{"formula": "CaAl2P2", "sg": "P6_3/mmc", "xc": "DFT-r2SCAN", "average LO phonon energy [meV]": 44}
{"formula": "LiNdGe", "sg": "P-62m", "case": "conduction electrons", "xc": "DFT-HSE06", "peak τ-scaled power factor σS²/τ at 300 K [×10¹⁰ W/(m K² s)]": 5.7, "peak τ-scaled power factor σS²/τ at 600 K [×10¹⁰ W/(m K² s)]": 10, "peak τ-scaled power factor σS²/τ at 900 K [×10¹⁰ W/(m K² s)]": 14}